compound, symmetry, case, functional, remark, isotropic ¹¹⁵In hyperfine coupling a [MHz], axial ¹¹⁵In hyperfine coupling b (A∥ = a + 2b) [MHz]
bixbyite In2O3, Ia-3, "Bi on In's site, charge +1, spin 1/2, on the In site with 6 O at a mean 2.19 Å, about C2 symmetry, nucleus: In with 6 O at 2.12 to 2.26 Å, 3.42 Å from the atom with the most spin, mean of 2 alike", PBEsol on HSE06 geometries, the isotropic part lacks core polarization, 6.20, 0.12